Crystal, Space group, Case, Theory, Remark, Result
LuTaO4, I41/a, on the lattice of LuVO4, DFT-r2SCAN, without LO-TO splitting, maximum zone-center phonon frequency (no LO-TO splitting) 848 cm^-1
CaLaCoNi, "Amm2, orthorhombic", -, DFT-r2SCAN, -, mass density 5.537 g/cc; average nearest-neighbour interatomic distance 2.603 angstrom; unit-cell edge length a 3.968 angstrom; cell parameter along the b axis 4.136 angstrom; unit cell dimension c 10.84 angstrom; mean Co-site bond distance (CN = 2) 2.275 angstrom
YRu2SiP, "I4mm, tetragonal", -, DFT-r2SCAN, -, ΔH_f -1.12 eV atom⁻¹
Cd2Pb2ZnSe5, "R3m, rhombohedral", -, revTPSS, doubtful: it includes the strain energy of another functional's geometry, ΔH_f -0.44 eV atom⁻¹
Ga3AlNSbAs2, "Pm, monoclinic", -, SOGGA11, -, ΔH_f -0.13 eV atom⁻¹
Ga5PBi3Sb, "Imm2, orthorhombic", -, PET-OMat-S (machine-learned potential), -, mean atomic volume 30.1 A^3/atom
BSCl, "P2_1/m, monoclinic", -, DD-PBE0, -, theoretical bandgap 4.43 eV
NiAs-type BeTe, -, -, GFN1-xTB (tight binding), -, E − E_ZB 828.4 meV per atom
Ba3HfZrTiO9, "P3m1, trigonal", under biaxial strain of +2% in the (0001) plane, vdW-DF2, -, mean atomic volume 15.4 A^3/atom
IrN2, "P2_1/c, monoclinic", -, HISS, -, theoretical E_g^dir 2.288 eV
HgPbF6, "R-3, rhombohedral", -, r2SCAN+rVV10, -, ΔH_f -1.93 eV atom⁻¹
HfSi3C4, R3m, -, optB88-vdW, -, theoretical bandgap 1.35 eV
W2Mo2Se7S, "P1, triclinic", -, GFN1-xTB (tight binding), doubtful: it relaxed to a cell whose proportions differ from the given one's by over 8%, mean atomic volume 18.9 A^3/atom
RbMgAgTe2, "I-4m2, tetragonal", -, DFT-PBEsol, -, Hill-averaged shear modulus G_H 10.85 GPa; Young's modulus E in the Hill approximation 28.16 GPa; single-crystal elastic constant C11 53.47 GPa; single-crystal elastic constant C12 8.94 GPa; single-crystal elastic constant C13 12.71 GPa
VPd3, "Pm-3m, cubic", under biaxial strain of +0.8% in the (111) plane, DFT-r2SCAN, not the ground state, unit-cell edge length a 3.892 angstrom; mass density 10.43 g/cc; average nearest-neighbour interatomic distance 2.740 angstrom; minimum first-shell coordination distance d_min of Pd 2.740 angstrom; largest Pd–ligand distance in the first coordination shell 2.763 angstrom; lattice strain perpendicular to the (111) planes -0.459 %
InGaAsP, "P-4m2, tetragonal", -, DFT-r2SCAN, -, mass density 4.986 g/cc; average nearest-neighbour interatomic distance 2.476 angstrom; unit-cell edge length a 4.076 angstrom; unit cell dimension c 11.64 angstrom; mean P-site bond distance (CN = 4) 2.479 angstrom
Ag2In2TeSe3, "C2, monoclinic", -, DFT-HSE06, -, "directional harmonic mean hole mass ⟨1/m_h*⟩⁻¹ 0.232 m₀; energy of mixing ΔE_mix (reference states: AgInTe2 and AgInSe2, both in space group I-42d) 7.113 meV per atom"
Hg4SnS4Te, "R3m, rhombohedral", -, DFT-r2SCAN, -, mass density 8.500 g/cc; average nearest-neighbour interatomic distance 2.763 angstrom; unit-cell edge length a 4.028 angstrom; mean Hg-site bond distance (CN = 6) 2.840 angstrom
Cu2MgGeTe4, "I-42m, tetragonal", -, MN15, -, theoretical E_g^dir 2.372 eV
Sn2C3Si3, "Cmm2, orthorhombic", -, DFT-PBEsol, -, average DOS within approximately ±0.2 eV of the Fermi level 0.315 states/eV per atom
Cu2SiS2Se, "Imm2, orthorhombic", -, DFT-PBEsol, doubtful: the gap is so narrow that the bands may be inverted, directional harmonic mean hole mass ⟨1/m_h*⟩⁻¹ 0.237 m₀
Ag2InGaSeTe3, P1, -, rev-vdW-DF2, doubtful: the gap is so narrow that the bands may be crossed or inverted, theoretical E_g^dir 0.128 eV
Si6Sn2CGe3, "Fmm2, orthorhombic", -, HSE12s, -, "directional harmonic mean hole mass ⟨1/m_h*⟩⁻¹ 0.285 m₀; Hill-averaged shear modulus G_H 50.25 GPa; Young's modulus E in the Hill approximation 125.2 GPa; highest Γ-point phonon frequency of the simulation cell 693.5 cm^-1; energy of mixing ΔE_mix (reference states: Si2CGe and Si2SnGe, both in space group Fmm2) 42.13 meV per atom; VRH Poisson's ratio 0.245"
Ir4NiSi2, "R-3m, rhombohedral", -, LAK, -, average DOS within approximately ±0.2 eV of the Fermi level 0.548 states/eV per atom